Computed values

When a Ru atom (bonded to 1 O at 1.93 Å and 9 Ru at 2.55 to 2.77 Å; bonded to the added O; 4.1 Å into the electrode from the electrode's other outer plane) at interstitial O (3.5 Å into the electrode from the electrode's outer plane) in a stack of a-SiO2 between two Ru(0001) contacts (1.1 extra O/nm²) is calculated with PBEsol ΔSCF on r2SCAN geometries (remark: atoms' shifts narrowly missed their lab check; one small model of the interface), the offset of the solid's Fermi-referenced Ru 3d binding energy from the vacuum-referenced Ru 3d ionization energy of gaseous RuO4 is -14.38 eV, the ΔEB(Ru 3d) relative to the electrode-interior average without the defect is 0.21 eV, the initial-state contribution to the Ru 3d core-level shift relative to the mean line position inside the electrode without the defect is 0.23 eV and the contribution of final-state effects to the ruthenium 3d XPS shift from the mean peak position inside the electrode of the defect-free system is -0.02 eV.